DFT results

1. BiAgCsCl₆ (space group C2), (100)-oriented surface, 3.6 Å thick film: HSE06 (remark: doubtful: it includes the strain energy of another functional's geometry) γ_surf 0.13 J/m2
2. Cd3ZnS3Te (space group P3m1), (11-20) surface, 6.2 Å film: r2SCAN γ_surf 0.29 J/m2
3. V₃Sc₂O₈ (space group C2/m), (100)-oriented surface, 14.9 Å thick film: r2SCAN+rVV10 (remark: doubtful: it includes the strain energy of another functional's geometry) γ_surf 1.89 J/m2
4. Al₂ZnPtCa (space group I4mm), (100)-oriented surface, 12.4 Å thick film: r2SCAN γ_surf 1.24 J/m2